DFT results

At the DFT-r2SCAN level, an O atom (bonded to 1 In, 1 Ga and 2 Zn; 3.35 Å from the defect) at an O vacancy (charge 0; the missing O was bonded to 1 In, 1 Ga and 2 Zn; nearest metals Zn at 1.7 Å, In at 1.7 Å, Ga at 2.0 Å, Zn at 2.4 Å and Zn at 3.5 Å) in amorphous In-Ga-Zn-O (In:Ga:Zn = 2:1:3) (remark: not checked against measurements; a learned potential made the glass; it may ionize in a larger cell; includes a lasting rearrangement of the glass; with the core hole its sign may differ) shows an O 1s XPS binding energy shift (initial-state approximation) referenced to the mean of all O sites in the defect-free film of 0.43 eV and an O 1s binding energy shift without final-state effects, relative to the same atom in the absence of the defect of -0.23 eV.
According to PBE0-D3(BJ)//ωB97X-D3(BJ), gaseous InI3 (name: indium triiodide) (remark: not checked against measurements; probably a little low, as the bonds to iodine come out too short) has a vertical electron affinity of 1.29 eV and an anion VDE of 3.07 eV.